Computed values

a photodiode's simulation (drift-diffusion, with HSE06's gap and AMSET on r2SCAN's bands) predicts that BiO2 (C2/c) has a photodetector bandwidth of 1.47 GHz, an efficiency-bandwidth product of 1.47 GHz, a photocurrent density at saturation of 213.6 A/cm² and a photodiode quantum efficiency (QE) at 355 nm of 100 %.
a photodiode's simulation (drift-diffusion, with HSE06's gap and AMSET on r2SCAN's bands) predicts that ZnCN$_{2}$ (#122) has a photodetector bandwidth of 1.35 GHz, an efficiency-bandwidth product of 1.35 GHz, a photocurrent density at saturation of 64.82 A/cm² and a photodiode quantum efficiency (QE) at 193 nm of 100 %.
a photodiode's simulation (drift-diffusion, with HSE06's gap and AMSET on r2SCAN's bands) gives TmAgSe2 (P212121) a photodetector bandwidth of 1.18 GHz, an efficiency-bandwidth product of 1.18 GHz, a photocurrent density at saturation of 87.1 A/cm² and a photodiode quantum efficiency (QE) at 193 nm of 100 %.
a photodiode's simulation (drift-diffusion, with HSE06's gap and AMSET on r2SCAN's bands) gives antiperovskite Ca$_{3}$BiN (#221) a photodetector bandwidth of 5.33 GHz, an efficiency-bandwidth product of 5.33 GHz, a photocurrent density at saturation of 805.8 A/cm² and a photodiode quantum efficiency (QE) at 355 nm of 100 %.
a photodiode's simulation (drift-diffusion, with HSE06's gap and carriers and r2SCAN+rVV10's spectrum) gives Ag$_{2}$HgSiTe$_{3}$Se (#8) a photodetector bandwidth of 33.92 GHz, an efficiency-bandwidth product of 30.59 GHz, a photocurrent density at saturation of 11950.9 A/cm² and a photodiode quantum efficiency (QE) at 940 nm of 90 %.
a photodiode's simulation (drift-diffusion, with HSE06's gap and AMSET on r2SCAN's bands) predicts that ordered GaSe$_{0.75}$S$_{0.25}$ (#186) has a photodetector bandwidth of 24.25 GHz, an efficiency-bandwidth product of 12.73 GHz and a photocurrent density at saturation of 5349.5 A/cm².
a photodiode's simulation (drift-diffusion, with HSE06's gap and AMSET on r2SCAN's bands) predicts that TlI (Fm-3m) has a photodetector bandwidth of 1.40 GHz, an efficiency-bandwidth product of 1.40 GHz, a photocurrent density at saturation of 98.4 A/cm² and a photodiode quantum efficiency (QE) at 193 nm of 100 %.
a photodiode's simulation (drift-diffusion, with HSE06's gap and AMSET on r2SCAN's bands) gives Al$_{2}$MoO$_{6}$ (#136) a photodetector bandwidth of 2.13 GHz, an efficiency-bandwidth product of 2.13 GHz, a photocurrent density at saturation of 229.9 A/cm² and a photodiode quantum efficiency (QE) at 248 nm of 100 %.
a photodiode's simulation (drift-diffusion, with HSE06's gap and AMSET on r2SCAN's bands) gives Bi$_{3}$SbSe$_{6}$ (#11) (wavelength: 430, thickness: 500, diameter: 20, bias: 1.2, gap: HSE06, bands: semilocal) a photodetector bandwidth of 5.88 GHz, a photodiode quantum efficiency (QE) at 430 nm of 100 %, an efficiency-bandwidth product of 5.88 GHz and a photocurrent density at saturation of 2878.1 A/cm².
a photodiode's simulation (drift-diffusion, with HSE06's gap and AMSET on r2SCAN's bands) predicts that Sc$_{2}$MoO$_{6}$ (#136) has a photodetector bandwidth of 0.79 GHz, an efficiency-bandwidth product of 0.79 GHz, a photocurrent density at saturation of 206.4 A/cm² and a photodiode quantum efficiency (QE) at 248 nm of 100 %.
a photodiode's simulation (drift-diffusion, with HSE06's gap and AMSET on r2SCAN's bands) predicts that Y$_{3}$Si$_{5}$ON$_{9}$ (#57) (wavelength: 248, thickness: 2000, diameter: 50, bias: 3, gap: HSE06, bands: semilocal) has a photodetector bandwidth of 1.51 GHz, a photodiode quantum efficiency (QE) at 248 nm of 100 %, an efficiency-bandwidth product of 1.51 GHz and a photocurrent density at saturation of 168.2 A/cm².
a photodiode's simulation (drift-diffusion, with HSE06's gap and AMSET on r2SCAN's bands) gives ZnSnSbP (#9) a photodetector bandwidth of 8.55 GHz, an efficiency-bandwidth product of 8.55 GHz, a photocurrent density at saturation of 1430.5 A/cm² and a photodiode quantum efficiency (QE) at 355 nm of 100 %.
a photodiode's simulation (drift-diffusion, with HSE06's gap and carriers and r2SCAN+rVV10's spectrum) predicts that GeSeS (#14) (remark: for evenly absorbed light, since the calculation absorbs none) has a photodetector bandwidth of 4.94 GHz and a photocurrent density at saturation of 862.1 A/cm².
a photodiode's simulation (drift-diffusion, with HSE06's gap and AMSET on r2SCAN's bands) gives Ba$_{4}$In$_{2}$Te$_{2}$Se$_{5}$ (#127) a photodetector bandwidth of 0.32 GHz, an efficiency-bandwidth product of 0.32 GHz, a photocurrent density at saturation of 21.8 A/cm² and a photodiode quantum efficiency (QE) at 355 nm of 100 %.
a photodiode's simulation (drift-diffusion from r2SCAN and HSE06, with an input set by hand) gives MgHgZn2S4 (I-42m) (wavelength: 355, thickness: 2000, diameter: 50, bias: 3, gap: HSE06, bands: semilocal, hole mobility: 130) (remark: with an input set by hand) a photodetector bandwidth of 6.34 GHz, a photodiode quantum efficiency (QE) at 355 nm of 100 %, an efficiency-bandwidth product of 6.34 GHz and a photocurrent density at saturation of 331.7 A/cm².
a photodiode's simulation (drift-diffusion, with HSE06's gap and AMSET on r2SCAN's bands) predicts that Mg$_{2}$As$_{2}$O$_{7}$ (#5) has a photodetector bandwidth of 2.95 GHz, an efficiency-bandwidth product of 2.95 GHz, a photocurrent density at saturation of 337.3 A/cm² and a photodiode quantum efficiency (QE) at 193 nm of 100 %.
a photodiode's simulation (drift-diffusion, with HSE06's gap and AMSET on r2SCAN's bands) gives Ag$_{3}$CdI$_{3}$ (#12) a photodetector bandwidth of 1.90 GHz, an efficiency-bandwidth product of 1.90 GHz, a photocurrent density at saturation of 57.7 A/cm² and a photodiode quantum efficiency (QE) at 355 nm of 100 %.
a photodiode's simulation (drift-diffusion, with HSE06's gap and AMSET on r2SCAN's bands) gives Ag$_{3}$HgI$_{3}$ (#12) a photodetector bandwidth of 1.72 GHz, an efficiency-bandwidth product of 1.72 GHz, a photocurrent density at saturation of 57.9 A/cm² and a photodiode quantum efficiency (QE) at 355 nm of 100 %.
a photodiode's simulation (drift-diffusion, with HSE06's gap and carriers and r2SCAN's spectrum) predicts that ordered Ge$_{0.125}$Si$_{0.875}$ (#215) has a photodetector bandwidth of 93.75 GHz, an efficiency-bandwidth product of 7.90 GHz and a photocurrent density at saturation of 39683.7 A/cm².
a photodiode's simulation (drift-diffusion, with HSE06's gap and AMSET on r2SCAN's bands) gives PbSe3 (P21/m) a photodetector bandwidth of 1.42 GHz, an efficiency-bandwidth product of 1.42 GHz, a photocurrent density at saturation of 257.2 A/cm² and a photodiode quantum efficiency (QE) at 780 nm of 100 %.
a photodiode's simulation (drift-diffusion, with HSE06's gap and AMSET on r2SCAN's bands) predicts that CsScW2O8 (P-3m1) has a photodetector bandwidth of 0.92 GHz, an efficiency-bandwidth product of 0.92 GHz, a photocurrent density at saturation of 57.0 A/cm² and a photodiode quantum efficiency (QE) at 193 nm of 100 %.
a photodiode's simulation (drift-diffusion, with HSE06's gap and AMSET on r2SCAN's bands) gives Dy$_{9}$Al$_{5}$S$_{21}$ (#146) (wavelength: 270, thickness: 2000, diameter: 80, bias: 5, gap: HSE06, bands: semilocal) a photodetector bandwidth of 1.14 GHz, a photodiode quantum efficiency (QE) at 270 nm of 100 %, an efficiency-bandwidth product of 1.14 GHz and a photocurrent density at saturation of 121.4 A/cm².
a photodiode's simulation (drift-diffusion, with HSE06's gap and carriers and r2SCAN's spectrum) predicts that RuPSe (#14) (remark: for evenly absorbed light, since the calculation absorbs none) has a photodetector bandwidth of 14.84 GHz and a photocurrent density at saturation of 9057.9 A/cm².
a photodiode's simulation (drift-diffusion, with HSE06's gap and carriers and r2SCAN's spectrum) gives Ag2CdGeTe4 (I-4) a photodetector bandwidth of 68.26 GHz, an efficiency-bandwidth product of 66.01 GHz, a photocurrent density at saturation of 20544.9 A/cm² and a photodiode quantum efficiency (QE) at 940 nm of 97 %.